Calculated properties

crystal  space group  functional  computed band gap [eV]  experiment
zinc-blende ZnSe  F-43m  GW (G0W0@PBEsol)  2.33  band gap = 2.67 eV (300 K, direct)